First-principles data

- ZnMnSiO5 in P-1, Re_Mn defect (site 1 of 2), 1 out of 4: vdW-DF2 (remark: not the ground state; doubtful: it includes the strain energy of another functional's geometry) substitution energy E_sub 0.86 eV
- TaNbP2 in Pc, Sb_P defect (next to 1 Nb and 5 Ta), 1 out of 16: LDA calculated ε(lowest unoccupied) − ε(highest occupied) 0.000 eV
- TiMoReS6 in Cm, sheet, 1 layer: r2SCAN+D3(BJ) average nearest-neighbor distance 2.387 Å, out-of-plane distance between the outermost atoms 3.061 Å, lattice constant a 3.191 Å, unit-cell edge length b 16.72 Å
- AgCu4 in C2/m, (001) surface, 12.4 Å film: MS1 (remark: doubtful: it includes the strain energy of another functional's geometry) surface energy 1.66 J m⁻²
- Nb3Pd in Cmmm, (0 1 0) facet, film thickness 4.4 Å: HSE12s (remark: doubtful: it includes the strain energy of another functional's geometry) surface energy 2.17 J m⁻²
- HfTiSe3Te in Pm: HSE06+D3(BJ) (remark: doubtful: it includes the strain energy of another functional's geometry) heat of formation -1.25 eV atom⁻¹
- VOF (vanadium(III) oxyfluoride) in Pnma: PBEsol net magnetization 0.67 μB/atom
- In2MnTi2S6 in C2/m: mBEEF electronic density of states near the Fermi level (within about 0.4 eV) 0.322 states/eV per atom, spin polarisation near the Fermi level 18.84 %, largest local spin magnetic moment μ_spin 4.327 μB
- BaTa2S6 in C2/m: r2SCAN heat of formation -1.34 eV atom⁻¹
- CaPd4Ge2 in P42/mnm, Ag substituting for Pd, 1 in 16: MS0 electronic density of states near the Fermi level (within about 0.4 eV) 0.443 states/eV per atom
- RbInPo in Cmcm, (0 0 1) facet, film thickness 13.8 Å: TM calculated lowest direct band-gap energy E_dir 0.708 eV
- GaVO4 in Cmcm, (110) surface, 4.6 Å film: PBEsol electron affinity (EA) 6.10 eV
- Ag3Te in P63/mmc, (0001) surface, 7.1 Å film: HSE06 electronic density of states near the Fermi level (within about 0.2 eV) 0.191 states/eV per atom
- K2CdN12 in C2/m, neutral K vacancy, 45-atom cell: r2SCAN (remark: doubtful) total spin magnetic moment of the cell 0.998 μB
- LaPt3PdB in P-31m, V_B⁰ defect, 36 atoms per supercell: r2SCAN average nearest-neighbor outward relaxation at the defect site 0.008 Å, largest displacement of a host atom 0.114 Å
- CoCu2 in Fm-3m: EAM (force field) lowest zone-centre optic mode frequency (negative when imaginary) 181.4 1/cm
- BaSr2O3 in Immm, (1 0 0) facet, film thickness 7.4 Å: r2SCAN+D4 ionization potential 3.06 eV
- KAg3CdC6N6 in P312, V_Ag⁰ defect, 34-atom supercell, referenced to the pure elements: PBEsol energy of formation 2.02 eV
- Pd5Au in C2/m, (1 0 0) facet, film thickness 6.8 Å: r2SCAN surface energy 1.46 J m⁻²
- CaLa2InO in P4/mmm, V_O⁰ defect, 30-atom supercell, referenced to the pure elements: HSE06 (remark: doubtful: it includes the strain energy of another functional's geometry) energy of formation 6.63 eV
- NbS (niobium(II) sulfide) in P-3m1, Sn_Nb defect, 1 out of 18: PET-OMat-S (machine-learned potential) substitution energy E_sub 2.78 eV
- HfZr4PtS12 in C2/m: GLLB-SC hole effective mass m_h* harmonically averaged over directions 1.021 mₑ
- ZrSi2O6 in C2/c, (001) surface, 7.6 Å film: r2SCAN calculated bandgap energy 4.10 eV
- La3Cu4P4O2 in I4/mmm, (1 0 1) facet, film thickness 11.8 Å: HSE06 electronic density of states near the Fermi level (within about 0.2 eV) 0.222 states/eV per atom